Simulation summary

HfMoSi4 (space group No. 123), neutral missing Si atom (14-fold site), supercell size: 24 atoms, reference: pure elements / PBEsol (remark: doubtful: a label or description may not fit the structure that was computed) / energy of formation: 2.93 eV
Zn2SnSe4 (space group No. 111), neutral missing Se atom, supercell size: 28 atoms, reference: pure elements / PBEsol / energy of formation: 1.60 eV
CaH2F4 (space group No. 70), neutral missing F atom, supercell size: 28 atoms, reference: pure elements / HSE06 / energy of formation: 6.52 eV
Al6N2P3As (space group No. 8), neutral antisite P on the N sublattice (site 2 of 2), supercell size: 36 atoms, reference: pure elements / r2SCAN+D4 / energy of formation: 1.34 eV
CuSnSbSe3 (space group No. 11), neutral Sn self-interstitial, supercell size: 24 atoms, reference: pure elements / r2SCAN / energy of formation: 1.16 eV
TiTa2NbC4 (space group No. 123), neutral antisite Ti on the Ta sublattice, supercell size: 32 atoms, reference: pure elements / PET-MAD-S 1.6 (machine-learned potential) / energy of formation: -0.76 eV
ZrTaSn2Se8 (space group No. 10), neutral Zr self-interstitial, supercell size: 36 atoms, reference: pure elements / rVV10 / energy of formation: -2.90 eV
In2Ga8P5Sb5 (space group No. 8), neutral antisite P on the In sublattice (next to 2 P and 2 Sb), supercell size: 40 atoms, reference: pure elements / mBEEF (remark: doubtful: it includes the strain energy of another functional's geometry) / energy of formation: 2.09 eV